DFT results

Within HSE, Cd on Sn's site in rutile SnO2 (P42/mnm) (charge 0, spin 1, about D2h symmetry, nucleus: Sn with 6 O at 2.04 to 2.07 Å, 2.04 Å from the atom with the most spin, mean of 2 alike) (remark: the isotropic part lacks core polarization) is found to have an A(¹¹⁹Sn) principal value (smallest in magnitude) of 157 MHz, a ¹¹⁹Sn hyperfine A-tensor eigenvalue with the second-largest absolute value of 158 MHz and a tin-119 hyperfine tensor eigenvalue with the largest absolute value of 159 MHz.